- TiO2(001) (anatase, hydroxylated, terminal OH at 4.7 nm⁻²), C atom (bonded to 3 H and C) of intact adsorbed BuNH2, surface coverage 0.78 nm⁻²: r2SCAN on r2SCAN+rVV10 geometries (remark: the real surface's full reconstruction is left out; at best metastable, as a reacted form is lower) C Bader charge (ground state) 0.04 e, Bader charge on C in the core-hole state, including the charge of the hole -1.09 e, ΔN_Bader of the adsorbate (core-hole state minus ground state, overestimates charge transfer) 0.06
- bare, unpassivated (111) Cu2O, C atom (bonded to H, O and 2 C) of intact adsorbed iPrOH, surface coverage 0.81 nm⁻²: r2SCAN on r2SCAN+rVV10 geometries (remark: another termination may be more stable; the surface is metastable, as it has a lower form; includes a rearrangement of the slab; less sure, as electrons probably drifted into a level that the hole pulls down) Bader charge on C in the core-hole state, including the charge of the hole -0.60 e, ΔN_Bader of the adsorbate (core-hole state minus ground state, overestimates charge transfer) 0.20
- α-cristobalite SiO2(101) with 4.9 Q³ silanols/nm², C atom (in C8H23N4Ta; bonded to 2 H and N) of the adsorbed product of the step O-Ta(NMe2)4* + H → O-Ta(NMe2)3(NMeCH2)* + H2 (earlier: Ta(NMe2)5 binds at O-H and loses NMe2 as HNMe2), surface coverage 0.61 nm⁻²: r2SCAN on r2SCAN+rVV10 geometries (remark: the product may have lower forms) C Bader charge (ground state) 0.44 e, Bader charge on C in the core-hole state, including the charge of the hole -0.65 e, ground-state local spin moment of C 0.30 μ_B, C local magnetic moment (spin part, with core hole) 0.23 μ_B, ΔN_Bader of the adsorbate (core-hole state minus ground state, overestimates charge transfer) 0.12
- hydroxylated monoclinic ZrO2(-111) surface (4.5 bridging OH/nm²), C atom (bonded to H and 2 C, and to Zr of the surface) of intact adsorbed MgCp2, surface coverage 0.75 nm⁻²: r2SCAN on r2SCAN+rVV10 geometries (remark: partly dissociated, with a bond stretched by over 18%; a bond of the surface opens) C Bader charge (ground state) -0.34 e, Bader charge on C in the core-hole state, including the charge of the hole -1.31 e, ΔN_Bader of the adsorbate (core-hole state minus ground state, overestimates charge transfer) 0.18
- bare cubic TaN(100), distorted, C atom (bonded to O and Co, and to Ta of the surface; one of 4 alike) of intact adsorbed dicobalt hexacarbonyl tert-butylacetylene, coverage 0.65 per nm²: r2SCAN on r2SCAN+rVV10 geometries (remark: the thin slab distorts; the surface is metastable, as it has a lower form; a lower magnetic state wasn't used; partly dissociated, with a bond stretched by over 18%) C Bader charge (ground state) 0.39 e, Bader charge on C in the core-hole state, including the charge of the hole -0.26 e, ΔN_Bader of the adsorbate (core-hole state minus ground state, overestimates charge transfer) 0.95
- hydroxylated monoclinic HfO2(001) surface (7.6 bridging OH/nm²), C atom (bonded to 2 O and C) of intact adsorbed acetic acid, surface coverage 0.95 nm⁻²: r2SCAN on r2SCAN+rVV10 geometries (remark: at best metastable, as a reacted form is lower) C Bader charge (ground state) 1.61 e
- 4H-silicon carbide, As–Mg complex (As(Si)–Mg(Si)), 4H phase, q = -1, Si lattice site with 4 Si–C distances of 1.88–1.89 Å: r²SCAN q_Bader(C) for one atom 3.5 Å from the defect center -2.76 e, ⟨q_Bader⟩ over 3 Si atoms at 4.1 Å from the defect centre 2.75 e, q_Bader(Si) for one atom 4.6 Å from the defect center 2.75 e
- hydroxylated cubic bixbyite In2O3(111) (3.4 bridging OH/nm²), C atom (bonded to H and 2 O, and to O of the surface) of intact adsorbed HCOOH, surface coverage 0.56 nm⁻²: r2SCAN on r2SCAN+rVV10 geometries (remark: at best metastable, as a reacted form is lower) C Bader charge (ground state) 1.61 e, Bader charge on C in the core-hole state, including the charge of the hole 0.44 e, ΔN_Bader of the adsorbate (core-hole state minus ground state, overestimates charge transfer) 0.73
- bare, unpassivated (10-10) GaN, C atom (bonded to 3 H and Al; one of 2 alike) of intact adsorbed AlMe2Cl, surface coverage 1.01 nm⁻²: r2SCAN on r2SCAN+rVV10 geometries (remark: at best metastable, as a reacted form is lower) C Bader charge (ground state) -0.76 e, Bader charge on C in the core-hole state, including the charge of the hole -1.39 e, ΔN_Bader of the adsorbate (core-hole state minus ground state, overestimates charge transfer) 0.12
- ordered Hf0.5Zr0.5O2 (space group #7), C–Ti complex (C(O)–Ti(Hf)), polar orthorhombic phase, Hf and Zr in alternate (001) planes, charge +2, on the O site with 2 Hf at 2.04 to 2.13 Å and 1 Zr at 2.17 Å, atom: C with 2 O at 1.46 to 1.48 Å, 1 Ti at 1.98 Å and 1 Hf at 2.32 Å, part of the defect: r²SCAN net Bader charge on C in the ground state 0.15 e
- bare amorphous Al2O3, C atom (in C2H5Zn; bonded to 2 H, C and Zn) of reacted ZnEt2 (split into C2H5Zn (on O) and C2H5 (on Al)), coverage 0.90 per nm²: r2SCAN on r2SCAN+rVV10 geometries (remark: one small patch, and a learned potential made the glass; other products may be lower) C Bader charge (ground state) -0.28 e, Bader charge on C in the core-hole state, including the charge of the hole -1.14 e, ΔN_Bader of the adsorbate (core-hole state minus ground state, overestimates charge transfer) 0.16
- bare β-Ga2O3(010), C atom (bonded to 3 H and N; 2.3 Å above the adsorbate-free surface's top heavy atom) of intact adsorbed HfCp(NMe2)3, coverage 0.73 per nm²: r2SCAN on r2SCAN+rVV10 geometries (remark: the surface is metastable, as it has a lower form; partly dissociated, with a bond stretched by over 18%; a bond of the surface opens) C Bader charge (ground state) 0.23 e, Bader charge on C in the core-hole state, including the charge of the hole -0.84 e, ΔN_Bader of the adsorbate (core-hole state minus ground state, overestimates charge transfer) 0.17
- beta-Si3N4 (0001) (clean surface), C atom (in C6H17N2Si; bonded to 3 H and N; C-N 1.49 Å) of reacted SiMe2(NMe2)2 (split into C6H17N2Si (on N and Si) and H (on N)), surface coverage 0.67 nm⁻²: r2SCAN on r2SCAN+rVV10 geometries (remark: the surface is metastable, as it has a lower form; other products may be lower) C Bader charge (ground state) 0.21 e, Bader charge on C in the core-hole state, including the charge of the hole -0.80 e, ΔN_Bader of the adsorbate (core-hole state minus ground state, overestimates charge transfer) 0.18
- amorphous Ta2O5 with a surface OH density of 4.7 nm⁻², C atom (bonded to 2 H, O and C) of intact adsorbed EtOH, surface coverage 0.79 nm⁻²: r2SCAN on r2SCAN+rVV10 geometries (remark: one small patch, and a learned potential made the glass; the surface is metastable, as it has a lower form) C Bader charge (ground state) 0.42 e, Bader charge on C in the core-hole state, including the charge of the hole -0.61 e, ΔN_Bader of the adsorbate (core-hole state minus ground state, overestimates charge transfer) 0.14
- clean Pt(111), C atom (in C5O5W; bonded to O and W; C-O 1.13 Å, C-W 2.04 Å) of the adsorbed product of the step W(CO)6 → W(CO)5* + CO*, surface coverage 0.94 nm⁻²: r2SCAN on r2SCAN+rVV10 geometries (remark: the program warned about the relaxation's electronic state; the product may have lower forms; a charge-transfer final state, so the main line may lie higher) Bader charge on C in the core-hole state, including the charge of the hole 0.31 e, ΔN_Bader of the adsorbate (core-hole state minus ground state, overestimates charge transfer) 0.96
- clean Cu(110), C atom (in CH3; bonded to 3 H, and to 2 Cu of the surface) of the adsorbed product of the step AlMe3 → AlMe2* + Me*, surface coverage 0.93 nm⁻²: r2SCAN on r2SCAN+rVV10 geometries (remark: the product may have lower forms) C Bader charge (ground state) -0.33 e, Bader charge on C in the core-hole state, including the charge of the hole -1.18 e, ΔN_Bader of the adsorbate (core-hole state minus ground state, overestimates charge transfer) 0.68